2D heterostructure HfS₃/HfSSe | r2SCAN+rVV10 with HSE06 band edges (remark: this method failed a lab check: barrier for holes) | hole barrier from the lower sheet into the upper: 0.378 eV
2D heterostructure CaI₂/CdPSe₃ | r2SCAN+rVV10 with HSE06 band edges (remark: this method failed a lab check: barrier for holes) | hole barrier from the lower sheet into the upper: 0.860 eV
2D heterostructure MgI₂/GaS | r2SCAN+rVV10 with HSE06 band edges (remark: this method failed a lab check: barrier for holes) | hole barrier from the lower sheet into the upper: -0.0679 eV
2D heterostructure SnO/MoSTe | r2SCAN+rVV10 with HSE06 band edges (remark: this method failed a lab check: barrier for holes) | hole barrier from the lower sheet into the upper: 1.35 eV
2D heterostructure PbFI/MoTeS | r2SCAN+rVV10 with HSE06 band edges (remark: this method failed a lab check: barrier for holes) | hole barrier from the lower sheet into the upper: 0.716 eV
2D heterostructure SnS/PtSe₂ | r2SCAN+rVV10 with HSE06 band edges (remark: this method failed a lab check: barrier for holes) | hole barrier from the lower sheet into the upper: -0.513 eV
2D heterostructure SnS₂/GeSe | r2SCAN+rVV10 with HSE06 band edges (remark: unreliable, as it has next to no gap; this method failed a lab check: barrier for holes) | hole barrier from the lower sheet into the upper: 1.93 eV
2D heterostructure SiH/InSe | r2SCAN+rVV10 with HSE06 band edges (remark: this method failed a lab check: barrier for holes) | hole barrier from the lower sheet into the upper: -0.926 eV